Calculated properties

compound	symmetry	functional	net magnetic moment μ [Bohr magnetons per atom]
Hf10Ga3Pb2C6	P-6m2	r²SCAN	0.0